Compound, Case, Functional, Remark, Result
non-crystalline In–Ga–Zn oxide with [In]:[Ga]:[Zn] = 2:1:2, "O atom (bonded to 3 In and 1 Ga; 3.87 Å from the defect) at interstitial H (charge -1; as H on metal; nearest metals In at 1.8 Å, In at 2.0 Å, Zn at 2.4 Å, Zn at 2.7 Å and In at 3.2 Å)", HSE06 on r2SCAN geometries, such values missed their lab check; a learned potential made the glass; usually not the lowest form at this charge, electric quadrupole coupling constant C_Q of the O-17 nucleus 2.70 MHz
amorphous Ga-Zn-O with Ga:Zn = 5:1, "O atom (bonded to 3 Ga; 2.79 Å from the defect) (the lower in coupling of 2 such) at an O vacancy holding one H (charge +1; as H on metal; the missing O was bonded to 3 Ga; nearest metals Ga at 1.7 Å, Ga at 2.3 Å, Ga at 2.5 Å, Ga at 2.9 Å and Ga at 3.3 Å)", HSE06 on r2SCAN geometries, such values missed their lab check; a learned potential made the glass, electric quadrupole coupling constant C_Q of the O-17 nucleus 5.49 MHz
amorphous In-Ga-O with In:Ga = 1:5, "O atom (bonded to 1 In and 2 Ga; 2.77 Å from the defect) at an O vacancy (charge +2; the missing O was bonded to 3 Ga; nearest metals Ga at 1.6 Å, Ga at 2.0 Å, Ga at 2.1 Å, In at 2.9 Å and Ga at 3.6 Å)", HSE06 on r2SCAN geometries, such values missed their lab check; a learned potential made the glass, electric quadrupole coupling constant C_Q of the O-17 nucleus 6.02 MHz
amorphous Ga-Zn oxide (Ga:Zn = 1:2), "O atom (bonded to 1 Ga and 3 Zn; 3.95 Å from the defect) at an O vacancy holding one H (charge +1; as H on metal; the missing O was bonded to 1 Ga and 3 Zn; nearest metals Zn at 1.8 Å, Zn at 1.9 Å, Zn at 2.8 Å, Ga at 3.0 Å and Zn at 3.2 Å)", LAK on r2SCAN geometries, such values missed their lab check; a learned potential made the glass; includes a lasting rearrangement of the glass, electric quadrupole coupling constant C_Q of the O-17 nucleus -2.72 MHz
amorphous Ga-Zn-O with Ga:Zn = 1:1, "O atom (bonded to 1 Ga and 2 Zn; 2.56 Å from the defect) at an O vacancy (charge +2; the missing O was bonded to 2 Ga and 1 Zn; nearest metals Zn at 1.5 Å, Ga at 2.1 Å, Ga at 2.9 Å, Zn at 3.1 Å and Ga at 3.3 Å)", HSE06 on r2SCAN geometries, such values missed their lab check; a learned potential made the glass; includes a lasting rearrangement of the glass, electric quadrupole coupling constant C_Q of the O-17 nucleus 3.84 MHz
amorphous In-Zn-O with In:Zn = 1:1, "O atom (bonded to 3 In and 1 Zn at 1.92 to 2.28 Å), defect-free, melt-quenched sample 7", r2SCAN with semicore states, such values missed their lab check; a learned potential made the glass, electric quadrupole coupling constant C_Q of the O-17 nucleus 1.18 MHz
amorphous Ga-Zn oxide (Ga:Zn = 2:1), "O atom (bonded to 2 Ga and 2 Zn; 2.71 Å from the defect) at interstitial H (charge -1; as H on metal; nearest metals Ga at 1.6 Å, Zn at 2.5 Å, Zn at 3.0 Å, Zn at 3.1 Å and Zn at 3.2 Å)", DFT (r2SCAN), such values missed their lab check; a learned potential made the glass; usually not the lowest form at this charge, electric quadrupole coupling constant C_Q of the O-17 nucleus 2.65 MHz; EFG tensor asymmetry 0.31
non-crystalline In–Ga–Zn oxide with [In]:[Ga]:[Zn] = 1:4:1, "O atom (bonded to 3 Ga and 1 Zn; 3.04 Å from the defect) at an O vacancy (charge 0; the missing O was bonded to 2 Ga and 1 Zn; nearest metals Ga at 1.5 Å, Ga at 1.6 Å, Zn at 2.2 Å, Zn at 3.6 Å and Zn at 3.6 Å)", LAK on r2SCAN geometries, such values missed their lab check; a learned potential made the glass, electric quadrupole coupling constant C_Q of the O-17 nucleus -1.98 MHz
a-InGaZnO4 (cooling rate 270 K/ps), "O atom (bonded to 2 In and 2 Ga; 3.16 Å from the defect) at an O vacancy with one H 4.0 Å away (charge -1; as H on metal; the missing O was bonded to 2 In and 1 Ga; the metals nearest to the vacant site are Zn at 1.7 Å, In at 2.0 Å, In at 2.5 Å, Zn at 3.0 Å and Ga at 3.5 Å)", LAK on r2SCAN geometries, "such values missed their lab check; a learned potential made the glass; it may ionize in a larger cell; metals trap two of the electrons, and in HSE06 such forms are almost never as stable as charge +1", electric quadrupole coupling constant C_Q of the O-17 nucleus 3.08 MHz
non-crystalline In–Ga–Zn oxide with [In]:[Ga]:[Zn] = 1:3:2, "O atom (bonded to 2 Ga and 1 Zn; 3.06 Å from the defect) at interstitial H (charge -1; as H on metal; nearest metals Ga at 1.6 Å, Zn at 2.3 Å, Zn at 2.4 Å, Ga at 2.7 Å and Zn at 3.1 Å)", LAK on r2SCAN geometries, "such values missed their lab check; a learned potential made the glass; usually not the lowest form at this charge; the sign means little, as η is near 1", electric quadrupole coupling constant C_Q of the O-17 nucleus 4.15 MHz
amorphous In-Ga oxide (In:Ga = 1:1), "O atom (bonded to 4 In; 3.24 Å from the defect) at an O vacancy (charge +2; the missing O was bonded to 3 In; nearest metals In at 2.7 Å, In at 2.7 Å, Ga at 2.8 Å, In at 2.9 Å and In at 3.2 Å)", LAK on r2SCAN geometries, such values missed their lab check; a learned potential made the glass, electric quadrupole coupling constant C_Q of the O-17 nucleus -2.02 MHz
amorphous In-Ga-Zn oxide (In:Ga:Zn = 1:2:1), "O atom (bonded to 2 In, 1 Ga and 1 Zn; 3.12 Å from the defect) at an O vacancy (charge 0; the missing O was bonded to 2 Ga and 1 Zn; nearest metals Zn at 1.6 Å, Ga at 1.7 Å, Ga at 2.3 Å, Ga at 2.8 Å and Zn at 3.7 Å)", DFT (r2SCAN), such values missed their lab check; a learned potential made the glass, electric quadrupole coupling constant C_Q of the O-17 nucleus 1.78 MHz; EFG tensor asymmetry 0.63